Simulation summary

Task: estimate the r2SCAN meta-GGA result for Nb4AlC2 (space group P63/mmc).
Answer: computed bandgap energy 0.0 eV

Task: estimate the r2SCAN meta-GGA result for FeCo₃ (space group #221).
Answer: elongation of the Wulff polyhedron 1, equilibrium morphology flatness 1, Wulff-averaged surface energy 2.61 J/m², energy of formation for a particle 5 nanometres in size 0.207 eV atom⁻¹ and ECS sphericity 0.98

Q: What does r²SCAN+rVV10 give for PdAuBi (space group #194)?
A: The ΔHf is -0.1 eV atom⁻¹.

Task: estimate the r2SCAN meta-GGA result for La₁₂GaSn₂VO₂₄ (space group #148).
Answer: bulk modulus 97 GPa

Q: What does r2SCAN meta-GGA give for CoNi3Pt2 (space group C2/m)?
A: The mass per unit volume is 13.79 g/cm³, the energy above the convex hull of competing phases is 105 meV per atom, the cohesive energy per atom is 5.02 eV atom⁻¹ and the D(EF) is 0.87 per eV per atom.

Task: estimate the r2SCAN meta-GGA result for W₄Ga (space group #67).
Answer: total magnetic moment per atom 0.0 Bohr magnetons per atom

Task: estimate the HSE06 hybrid DFT result for VCrP (space group Pnma).
Answer: computed bandgap energy 0.0 eV

Task: estimate the r2SCAN meta-GGA result for Pd₂GeIrTe₂ (space group #62).
Answer: mass per unit volume 10.26 g/cm³, energy above the convex hull of competing phases 122 meV per atom, cohesive energy per atom 4.27 eV atom⁻¹ and D(EF) 0.54 per eV per atom

Q: What does r²SCAN+rVV10 give for Li₁₉Ga₈C₄₈ (space group #156)?
A: The mass per unit volume is 2.76 g/cm³, the energy above the convex hull of competing phases is 15 meV per atom, the cohesive energy per atom is 5.77 eV atom⁻¹ and the D(EF) is 0.15 per eV per atom.

Task: estimate the r2SCAN meta-GGA result for a (110)-oriented surface of La₃SiN (space group #221).
Answer: work function 2.4 eV

Q: What does r2SCAN meta-GGA give for NbCo₄In (space group #216)?
A: The energy above the convex hull of competing phases is 79 meV per atom and the D(EF) is 0.96 per eV per atom.

Task: estimate the HSE06, as a correction to r²SCAN+rVV10 result for a (001)-oriented surface of V₂O₃(SO₄)₂ (space group #5).
Answer: ionization potential from the HSE06 hybrid functional 10.56 eV and hybrid-functional (HSE06) electron affinity at the most stable facet 8.02 eV

Q: What does r²SCAN+rVV10 give for CsSc₁₃Ti₆S₃₂ (space group #10)?
A: The mass per unit volume is 2.62 g/cm³, the energy above the convex hull of competing phases is 47 meV per atom and the cohesive energy per atom is 5.45 eV atom⁻¹.

Q: What does r2SCAN meta-GGA give for CuZr₂N₂S₂ (space group #10) (nonmagnetic calculation)?
A: The ΔHf is -1.4 eV atom⁻¹.

Q: What does r²SCAN+rVV10 give for Bi₂HgO₄ (space group #2)?
A: The computed bandgap energy is 2.4 eV.

Q: What does r2SCAN meta-GGA give for Si₈BC₆N (space group #111)?
A: The average volume per atom is 10 Å3/atom.

Q: What does r2SCAN meta-GGA give for a (20-1)-oriented surface of brannerite-type ThTi₂O₆?
A: The surface energy per unit area is 0.8 J/m².

Task: estimate the r2SCAN meta-GGA result for Ag₃Au₆Zn (space group #11).
Answer: elastic shear modulus 24 GPa and elastic modulus 69 GPa

Task: estimate the r2SCAN meta-GGA result for Ba₁₂BiV₇O₃₀(O₂) (space group #8).
Answer: average volume per atom 16 Å3/atom

Q: What does r²SCAN+rVV10 give for CaLu2ZrSeS5 (space group Cm)?
A: The ΔHf is -2.2 eV atom⁻¹.

Q: What does DD-RSH-CAM with spin-orbit coupling give for behierite (TaBO₄)?
A: The computed DD-RSH-CAM Eg(min. direct) − Eg(fundamental) is 0.05 eV.

Q: What does DD-r²SCANH with spin-orbit coupling give for Sr₃Al₂O₆ (space group #139)?
A: The computed bandgap energy is 5.1 eV.
Experimentally, Sr3Al2O6 (Pa-3) has a band gap of 6.3 eV.

Task: estimate the r²SCAN+D4 result for the (010) surface of GaTeI (space group Pnma).
Answer: surface energy per unit area 0.1 J/m²

Task: estimate the r2SCAN meta-GGA result for CsCuAl₂S₄ (space group #46).
Answer: computed lowest direct bandgap 3.04 eV